DFT results

r2SCAN gives ScRh₂Tl (Fm-3m) a resistivity at 300 K of 11.4 μΩ cm. phonons alone in r2SCAN, at 300 K gives KBa3Ge4 (Pmm2) a mean free path of electrons at 300 K in r2SCAN of 5.7 nm.